Formula  System  Theory  Remark  Result
hydrogen-passivated Si(100)-2×1 surface with a single H on every dimer atom  surface Si atom (bonded to 3 Si; 2.7 Å below the adsorbate-free surface's top heavy atom; one of 2 alike) beside intact adsorbed CH2, surface concentration Γ = 0.85 nm⁻²  HSE06 ΔSCF on r²SCAN+rVV10 geometries  at best metastable, as a reacted form is lower; a bond of the surface opens; less sure, as electrons probably drifted into a level that the hole pulls down  core-level Si 2p3/2 binding energy (from the vacuum level of the adsorbate-free surface, calibrated to one measured line) 103.49 eV; core-level Si 2p3/2 binding-energy shift (relative to the substrate's own line) -0.42 eV
dried a-SiO2 with strained, exposed Si atoms and 1.4 free OH groups per nm²  Si atom (in H6NSi2; bonded to 3 H and N; one of 2 alike) of reacted trisilylamine (split into H6NSi2 (on Si) and SiH3 (on O)), surface concentration Γ = 0.69 nm⁻²  r²SCAN ΔSCF on r²SCAN+rVV10 geometries  its lab check passed, but had no case like this; one small patch, and a learned potential made the glass; the surface is metastable, as it has a lower form; other products may be lower  core-level Si 2p3/2 binding energy (from the vacuum level of the adsorbate-free surface, calibrated to one measured line) 106.93 eV; core-level Si 2p3/2 binding-energy shift (relative to the substrate's own line) -1.88 eV; initial-state part of the Si 2p3/2 shift (relative to the substrate's own line) -1.74 eV; final-state (screening) part of the Si 2p3/2 shift (relative to the substrate's own line) -0.14 eV
clean NiSi(010) surface (indexed in Pnma with b as the shortest axis)  Si atom (bonded to 2 H and I, and to Si of the surface) of intact adsorbed SiH2I2, surface concentration Γ = 0.89 nm⁻²  RPBE ΔSCF on r²SCAN+rVV10 geometries  its lab check passed, but had no case like this; the thin slab distorts; the surface is metastable, as it has a lower form; partly dissociated, with a bond stretched by over 18%; at best metastable, as a reacted form is lower  core-level Si 2p3/2 binding energy (from the Fermi level, calibrated to one measured line) 100.41 eV; core-level Si 2p3/2 binding-energy shift (relative to the substrate's own line) 0.73 eV